DFT results

1. ordered Ta$_{0.25}$Nb$_{0.75}$As$_{0.5}$P$_{0.5}$ (space group C2): DFT (LDA) density of electronic states g(E) within roughly 0.2 eV on either side of the Fermi level 0.153 states/eV per atom
2. L12 Ni$_{3}$Pt (space group Pm$\bar{3}$m), nonmagnetic calculation: DFT (LDA) density of electronic states g(E) within roughly 0.4 eV on either side of the Fermi level 2.036 states/eV per atom
3. Bi$_{3}$Ga$_{3}$Au$_{4}$ (space group P3m1): PET-OMAD-S (machine-learned potential) elastic constant C$_{44}$ 4.75 GPa, Voigt-Reuss-Hill Poisson ratio ν$_{VRH}$ 0.443, longitudinal acoustic velocity (polycrystalline average) 2.741 km s⁻¹, aggregate shear-wave velocity V$_{S}$ 0.875 km s⁻¹, Debye characteristic temperature from elastic data 104.6 K
4. ordered Al$_{0.5}$Ga$_{0.5}$TaO$_{4}$ (space group Cm): DFT-PBEsol (remark: doubtful) conduction-band effective mass 1.33 m_e